First-principles data

antifluorite dipotassium selenide, temperature: 600, doping: 21 by a relaxation time of 10 fs in r2SCAN with spin-orbit coupling => (S²σ)_max for electron doping (CRTA, τ = 10 fs, T = 600 K) 6.7 μW/(cm K²), maximum p-type power factor at 600 K (τ = 10 fs) 6.2 μW/(cm K²)
rhombohedral LuCuTe₂ (R3m) by DFT-HSE06 => calculated direct gap Eg^dir 2.01 eV
tetragonal ordered Ga₀.₅Al₀.₅ (P4/mmm) by r2SCAN, for the best-conducting or the mean polarisation => lowest plasmon energy ħω_p (highest-conductivity or averaged polarization) 14.71 eV
monoclinic RbSbS₂ (C2/c), gap: HSE06, wavelength: 589, thickness: 500 by r2SCAN with independent particles and HSE06's gap, at long wavelengths => index of refraction n(λ → ∞) at the independent-particle level 2.26, Δn(ω→0) in the IPA 0.558
cubic LaMgCd₂ (Fm3̄m) by phonons alone in r2SCAN, at 300 K => electron mean free path λ at 300 K (r2SCAN) 9.9 nm
hexagonal RbCl₅ (P6₃/mmc) by r2SCAN+rVV10 (remark: without LO-TO splitting) => highest Γ-point phonon frequency 474 1/cm
BaZn2SnBi (P4/nmm) by r2SCAN+rVV10 => formation enthalpy -0.48 eV per atom
tetragonal Zn₄P₂Se (I4̄m2), temperature: 300, doping: 18 by a constant relaxation time in r2SCAN with spin-orbit coupling => n-type Seebeck coefficient S at 10¹⁸ cm⁻³ and 300 K (CRTA) -265 μV/K, constant-τ Seebeck coefficient α (p-type, carrier concentration 10¹⁸/cm³, 300 K) 480 μV/K
Li4Ir2PdPt2 (R-3m) by r2SCAN+rVV10 => calculated band gap Eg 0.00 eV
orthorhombic Ru₃GaSiP (P2₁2₁2₁) by DFT-r2SCAN => net spin moment 0.00 μB/atom
trigonal Li₂CeN₂ (P3̄m1) by DFT-r2SCAN => net spin moment 0.00 μB/atom
tetragonal MgZnGe (P4/nmm) by r2SCAN, for the best-conducting or the mean polarisation (remark: above a zero of ε1 at 1.14 eV that is too damped to count) => lowest plasmon energy ħω_p (highest-conductivity or averaged polarization) 14.40 eV